With r²SCAN+rVV10, we obtain for rhombohedral Li5Hf3Se8 in R-3m, #166 a mass per unit volume of 6.30 g/cc, an energy above the lowest-energy combination of other phases of 22 meV atom⁻¹, a cohesion energy of 4.61 eV/atom and a DOS at the Fermi level of 0.28 per eV per atom. With r²SCAN+U, we obtain for MnGa2F6 in Pnma a mass per unit volume of 3.92 g/cc and an energy above the lowest-energy combination of other phases of 74 meV atom⁻¹. Calculations on hexagonal ordered Hf0.75Zr0.25N in P63/mmc, #194 with DFT-r2SCAN yield a mass per unit volume of 12.08 g/cc, an energy above the lowest-energy combination of other phases of 30 meV atom⁻¹, a cohesion energy of 7.41 eV/atom and a DOS at the Fermi level of 0.21 per eV per atom. With DFT-r2SCAN, we obtain for tetragonal Mn2VGe in I4/mmm, #139 a mass per unit volume of 6.90 g/cc, an energy above the lowest-energy combination of other phases of 0 meV atom⁻¹, a cohesion energy of 4.00 eV/atom and a DOS at the Fermi level of 0.49 per eV per atom. Calculations on rhombohedral KYTe2 in R-3m, #166 with r²SCAN+rVV10 yield a mass per unit volume of 4.55 g/cc, an energy above the lowest-energy combination of other phases of -161 meV atom⁻¹ and a cohesion energy of 4.23 eV/atom. Calculations on La2SnTe in C2/c with DFT-r2SCAN yield a mass per unit volume of 6.13 g/cc, an energy above the lowest-energy combination of other phases of 4 meV atom⁻¹, a cohesion energy of 4.78 eV/atom and a DOS at the Fermi level of 0.15 per eV per atom. Calculations on Sr2ZnP2 in I4/mmm with DFT-r2SCAN yield a mass per unit volume of 3.39 g/cc, an energy above the lowest-energy combination of other phases of 79 meV atom⁻¹ and a cohesion energy of 3.40 eV/atom. Calculations on rutile (titanium(IV) oxide) with DFT-r2SCAN yield a mass per unit volume of 4.25 g/cc and a cohesion energy of 6.77 eV/atom. Experiment gives it a density of 4.25 g/cm³ (rutile, from X-ray cell) and a cohesive energy of 458 kcal/mol (rutile). Calculations on cubic ErFeF6 in Fm-3m, #225 with DFT-r2SCAN yield a mass per unit volume of 4.14 g/cc and an energy above the lowest-energy combination of other phases of 61 meV atom⁻¹. With DFT-r2SCAN, we obtain for rhombohedral KTe3O6F in R-3, #148 a mass per unit volume of 4.89 g/cc, an energy above the lowest-energy combination of other phases of -10 meV atom⁻¹ and a cohesion energy of 3.74 eV/atom. With DFT-r2SCAN, we obtain for H-phase Ti2CS a mass per unit volume of 4.66 g/cc, an energy above the lowest-energy combination of other phases of -55 meV atom⁻¹, a cohesion energy of 6.41 eV/atom and a DOS at the Fermi level of 0.24 per eV per atom. When Ti2CS (P63/mmc) is measured, the density is 4.6 g/cm³ (211 MAX phase). Calculations on rhombohedral Li2Ni2Si in R-3m, #166 with DFT-r2SCAN yield a mass per unit volume of 4.73 g/cc, an energy above the lowest-energy combination of other phases of 49 meV atom⁻¹, a cohesion energy of 3.76 eV/atom and a DOS at the Fermi level of 0.38 per eV per atom. Calculations on GaSbTe in Pnma with r²SCAN+rVV10 yield a mass per unit volume of 5.65 g/cc, an energy above the lowest-energy combination of other phases of 34 meV atom⁻¹ and a cohesion energy of 3.02 eV/atom. Calculations on tetragonal Hf2ZrGeO8 in I-42m, #121 with r²SCAN+rVV10 yield a mass per unit volume of 8.32 g/cc, an energy above the lowest-energy combination of other phases of 9 meV atom⁻¹ and a cohesion energy of 7.21 eV/atom. Calculations on Li3PaS4 in P2/c with DFT-r2SCAN yield a mass per unit volume of 4.06 g/cc, an energy above the lowest-energy combination of other phases of -58 meV atom⁻¹ and a cohesion energy of 4.54 eV/atom. With r²SCAN+U, we obtain for orthorhombic Cu2VO5 in Pnnm, #58 a mass per unit volume of 4.08 g/cc.